DFT results

Ge1 O3 Sn1 in No. 146; r²SCAN (remark: doubtful: it includes the strain energy of another functional's geometry); formation energy per atom: -1.60 eV atom⁻¹
Hf1 Si6 Ta2 in No. 21; LDA; electronic DOS in a window of about ±0.2 eV centered on the Fermi energy: 0.209 states/eV per atom